Simulation summary

We ran r2SCAN+rVV10 on AgInTe2 (I-42d) and found that its ρ is 5.93 g cm⁻³, its formation energy ΔE_cp relative to the most competing phases is -20 meV per atom and its cohesive energy is 3.03 eV atom⁻¹. When it is measured, the density is 6.12 g/cm³ (chalcopyrite, X-ray) and the cohesive energy is 2.68 eV per atom (mass spectrometry). When Tl9 Tm1 (P4/mmm, #123) is calculated with DFT (r2SCAN), the ρ is 11.38 g cm⁻³ and the D(E_F) is 0.581 per eV per atom. We ran anisotropic Eliashberg theory in PBEsol on Be1 Ir2 Si1 Y1 (I4mm, #107) and found that its T_c (aniso. Eliashberg) is 0.0 K. We ran DFT (r2SCAN) on Ba3 Nb2 O8 (R-3m, #166) and found that its ρ is 4.36 g cm⁻³, its formation energy ΔE_cp relative to the most competing phases is 460 meV per atom and its cohesive energy is 5.93 eV atom⁻¹. When H1 La1 Ru1 Si1 (P4/nmm, #129) is calculated with DFT (r2SCAN), the formation energy from the elements is -0.86 eV atom⁻¹. We ran r2SCAN+rVV10 on Cu2O (Pn-3m) and found that its total magnetic moment per atom is 0.00 μ_B/atom. We ran PET-OMat, harmonic, on a structure that the potential relaxed and DFT didn't on H3 Ta1 Ti1 (P4/nmm, #129) (element: H) and found that its minimum optical mode frequency at Γ from a machine-learning force field (MLFF, imaginary modes negative) is 111 cm^-1, its MLIP highest zone-center phonon frequency without the non-analytical correction is 1344 cm^-1, its lowest vibrational wavenumber among modes that double the unit cell (machine-learned force field, negative when imaginary) is 29 cm^-1, its largest imaginary phonon frequency from a machine-learning potential (given as negative, 0 if none) is 0 cm^-1, its upper limit of the phonon spectrum predicted by an ML potential is 1344 cm^-1 and its average phonon frequency from a machine-learning interatomic potential is 791 cm^-1. We ran r2SCAN+rVV10 on Ag2 Te3 (P21212, #18) and found that its static k value is 20.7. When NBT (Pmm2, #25) is calculated with r2SCAN, at 0 K, by one route, the spontaneous polarization P_s is 114.6 μC/cm². Measurements on Bi0.5Na0.5TiO3 (alloy, rhombohedral perovskite, R3c) find a spontaneous polarisation of 40 μC/cm² (298 K, approximate). When Zr(BO3)F (Pmma) is calculated with hybrid DFT (HSE06), the calculated bandgap energy is 5.25 eV. When TiB (Pnma) is calculated with DFT (r2SCAN), the total magnetic moment per atom is 0.00 μ_B/atom. We ran DFT (r2SCAN) on Hg1 Ra1 S1 Te1 (Cmc21, #36) and found that its calculated Kane energy at the minimum direct band gap is 1.85 eV and its calculated energy of the absorption threshold above the fundamental gap is 0.11 eV. When Heusler LiPd2Ga is calculated with DFT (r2SCAN), the cell volume per atom is 13.5 Å³/atom. When O7 Sb1 Sm3 (Amm2, #38) is calculated with r2SCANh, the formation energy from the elements is -3.19 eV atom⁻¹. When Ca2 H6 Sr1 (P-3m1, #164) is calculated with r2SCAN+rVV10, the electron effective mass m* is 0.54 m0. When LaMg2Al (F-43m) is calculated with DFT (r2SCAN), the total magnetic moment per atom is 0.00 μ_B/atom.